Task: estimate the LDA result for Mo2PSe2 (space group R-3m) (remark: doubtful: it includes the strain energy of another functional's geometry).
Answer: E_f -0.3 eV/atom

Task: estimate the PBE+U result for Co3P2O9 (space group I4cm).
Answer: E_f -2.0 eV/atom